{"compound": "SnAg2Br4Cl2", "space_group": "I4/mmm, No. 139", "method": "MACE-MPA-0 (machine-learned potential)", "remark": "doubtful: it relaxed to a cell whose proportions differ from the given one's by over 8%", "ΔHf [eV per atom]": -0.51}
{"compound": "VReS4", "space_group": "P-6m2", "method": "PBE+D3(BJ)", "ΔHf [eV per atom]": -0.71}
{"compound": "CoZrN2Cl", "space_group": "F222", "method": "DFT (PBEsol)", "ΔHf [eV per atom]": -0.53}
{"compound": "GaAlPBi", "space_group": "Pmm2, No. 25", "method": "DFT (PBEsol)", "ΔHf [eV per atom]": -0.09}